AlAs in F-43m, pure shear stress on the (110) plane in the [1-10] direction | r2SCAN | linear-elastic shear modulus: 31 GPa
ZrO2 in Pca21, polar orthorhombic structure, axes b < c < a, in shear on (001) along [010], other stresses relaxed | r2SCAN | linear-elastic shear modulus: 86 GPa